We ran HSE06 on AlSe in Fm-3m and found that its volume is 19.9 Å3/atom. We ran Stillinger-Weber (force field) on Cd5S3SeTe in Imm2 and found that its G$_{H}$ is 32.44 GPa, its Hill-averaged Young's modulus is 81.34 GPa, its Poisson's ratio (Hill) is 0.254, its v$_{L}$ (polycrystal) is 4.303 km s⁻¹, its v$_{t}$ (polycrystal) is 2.472 km s⁻¹ and its Debye characteristic temperature from elastic data is 272.3 K. When Ba2TiMnSe6 in P-3m1 is calculated with SevenNet-l3i5 (machine-learned potential) (remark: not the ground state), the volume is 26.1 Å3/atom. When FeCoNi2 in P4/mmm (-1% biaxial strain in the (001) plane) is calculated with MEAM (force field), the min. optical phonon freq. at Γ (imag. as negative) is 213.7 cm-1. We ran r²SCAN on Ag$_{2}$CS$_{3}$ in P2$_{1}$/m (remark: doubtful: it includes the strain energy of another functional's geometry) and found that its ΔH$_{f}$ is 0.07 eV per atom. We ran PBEsol on AlPdGa in P$\bar{6}$m2 and found that its DOS near E$_{F}$ (about ±0.2 eV) is 0.352 states/eV per atom, its avg. Fermi velocity v$_{F}$ is 6.924 10⁵ m/s, its direction-averaged Drude plasma frequency is 5.887 eV, its Drude plasma frequency for light polarized in the basal plane is 6.003 eV, its intraband plasma frequency ω$_{p}$ (E ∥ c) is 5.648 eV and its direction-averaged ρλ is 11.84 10⁻¹⁶ Ω m². We ran LDA on NaLa$_{2}$RuO$_{6}$ in C2/m (remark: not the ground state) and found that its magnetization M is 0.30 μB/atom. When SrCa$_{4}$Mg in P4/mmm is calculated with PBEsol, the compression modulus is 18 GPa.